First-principles data

* Ir(111) surface with a 1/4 ML (2×2) oxygen overlayer in fcc hollow sites, surface Ir atom (bonded to O and 9 Ir, and to Hf of the adsorbate; 1.3 Å below the adsorbate-free surface's top heavy atom) beside reacted HfI4 (split into HfI3 (on Ir and O) and I (on Ir)), surface coverage 0.98 nm⁻²: r2SCAN on r2SCAN+rVV10 geometries (remark: other products may be lower) net Bader charge of the iridium atom in the ground state -0.01 e, Bader charge on core-ionised Ir, counting the hole's positive charge -0.15 e